Computed values

Calculations on Tb4WGa12 (space group Im-3m) with r2SCAN yield an E_form of -0.53 eV atom⁻¹.